DFT results

We ran PBEsol on Ga$_{3}$SbTe$_{2}$ (P$\bar{3}$m1) and found that its V/N is 24 Å3/atom.
We ran r2SCAN+rVV10 on Pb$_{2}$TeBr$_{2}$ (R$\bar{3}$m) and found that its V/N is 35 Å3/atom.